Simulation summary

V_Ga in alpha-gallium(III) nitride (charge -3, no free-carrier scattering, 1e20 defects/cm³, averaged over directions) was studied in PBEsol (partly with r²SCAN force constants) + T-matrix and Boltzmann transport (remark: the same calculation in r2SCAN missed its lab check on dopants that give free carriers; the defect's scattering is probably a little low; a lower structure may have been missed; this charge state may not be the stable one), where its reduction of the lattice thermal conductivity at 300 K equals 62 % and its added thermal resistivity at 300 K equals 7.4 m K/kW.
Within ωB97M-V/SMD//B3LYP-D4 with 12 explicit outer waters, the aqueous equilibrium [Hg(NH3)5]²⁺ + NH3 ⇌ [Hg(NH3)6]²⁺ (remark: this method missed its lab check; the method's mean absolute error on like measurements is 1.8 log units) is found to have a log10 of the binding constant at 25 °C of -2.0 and a standard Gibbs energy of reaction at 25 °C of 11.6 kJ/mol.
B2 La1 Os2 [Fddd] (r2SCAN structure, axes a < b < c) was studied in HSE06 hybrid DFT, where its mean Fermi velocity equals 4.94 ×10⁵ m/s.
Within HISS, interstitial H near the SiO2/Si0.5Ge0.5(001) interface, with the Si0.5Ge0.5 strained to Si (2.1 Å into the Si0.5Ge0.5 from interface 1, bonded to 2 Si at charge +1, bonded to 1 Si at charge -1, Fermi level at the VBM of Si0.5Ge0.5, against H2 molecules) (remark: one site in one model; not checked against measurements) is found to have a formation energy (charge +1) of 0.82 eV.
Cl on S's site in 2H-MoS2 [P63/mmc] was studied in DD-RSH-CAM (remark: this method missed its lab check), where its transition level above valence band (+1/0) equals 0.82 eV and its transition level below conduction band (+1/0) equals 0.65 eV.
Within HSE06 on r²SCAN geometries, a Ga atom (neighbours O at 1.83, 1.88 and 1.88 Å; H at 1.52 Å; nearest metal Ga at 3.03 Å; 1.52 Å from the defect) at interstitial H (charge -1; as H on metal; nearest metals Ga at 1.5 Å, Ga at 2.9 Å, Ga at 2.9 Å, Ga at 3.0 Å and Ga at 3.0 Å) in Ga2O3 (amorphous) (remark: such values missed their lab check; a learned potential made the glass; usually not the lowest form at this charge; includes a lasting rearrangement of the glass) is found to have a quadrupole coupling C_Q of ⁷¹Ga of -29.6 MHz and a field-gradient asymmetry η of 0.10.
Within transition-state theory on optB88-vdW//r²SCAN+rVV10, the reaction RuEt(CO)2* + H2 → RuH(CO)2* + C2H6 (with further changes of bonds) on Si(100)-(2×1), with one H on each dimer atom, carrying the product of Si-H* + RuCpEt(CO)2 → Si-RuEt(CO)2* + CpH (1.18 nm² cell, gas at 10 Pa) (remark: not checked against measurements; a lower path may exist) is found to have a log10 of the reaction probability per collision (250 °C) of -4.3.
Within scalar-relativistic CCSD(T), a pair of neutral He and Sb atoms in vacuum (lowest electronic state found, head-on collision, by centre-of-mass energy) (remark: not checked against measurements) is found to have a distance of closest approach (at 1 eV) of 2.141 Å, a distance of closest approach (at 3 eV) of 1.617 Å, a distance of closest approach (at 10 eV) of 1.211 Å, a distance of closest approach (at 30 eV) of 0.948 Å, a distance of closest approach (at 100 eV) of 0.681 Å and a distance of closest approach (at 300 eV) of 0.461 Å.